Simulation summary

## Ga₅P₄Sb (I-4m2)
PET-OMAD-S (machine-learned potential) results
ΔEf: -0.31 eV atom⁻¹

## Hf6Zr3Mo4Ni (P63/mmc)
DFT (PBE) results
ΔEf: -0.17 eV atom⁻¹

## SnSSe (P-6m2)
PBE+D3(BJ) results
electronic density of states near the Fermi level (within about 0.2 eV): 0.414 states/eV per atom

## CaCd2ZnO4 (P3m1)
DFT (PBEsol) results
ΔEf: -1.55 eV atom⁻¹

## Mg₃CdO₄ (P2/m), in the Mg₃ZnO₄ lattice
DFT (PBE) results
elastic Debye temperature θD: 707.4 K

## Fe₂CoNi (R-3m)
LAK results
electronic density of states near the Fermi level (within about 0.2 eV): 0.808 states/eV per atom
average band velocity magnitude at EF: 3.461 10⁵ m/s
spin polarization near the Fermi level: -71.57 %
maximum site-projected spin moment: 2.860 Bohr magnetons

## 1T-zirconium(IV) selenide
GFN1-xTB (tight binding) results
remark: doubtful: it relaxed to a cell whose proportions differ from the given one's by over 8%
bulk modulus B: 41 GPa

## CsTlBr₂ (P-3m1)
DFT (PBE) results
remark: without LO-TO splitting
top zone-centre optical mode: 87 cm-1

## H3TeCCl3 (P21/c), -2% uniaxial strain along [010]
PET-MAD-S 1.6+D3(BJ) (machine-learned potential) results
strain-induced change in total energy: 0.144 meV atom⁻¹
longitudinal stress in uniaxial tension (+) or compression (−): -0.145 GPa

## InSc₂BN₄ (Cm), (010) in-plane biaxial strain of -1.5%
RPBE results
remark: doubtful: it relaxed to a cell whose proportions differ from the given one's by over 8%
electron band mass: 0.32 m0

## KYCuO3 (Imm2)
DFT (PBEsol) results
average volume per atom: 13.1 A^3/atom

## HfSi5C6 (Pm)
GFN1-xTB (tight binding) results
remark: doubtful
hole conductivity effective mass (directional harmonic mean): 4.338 m0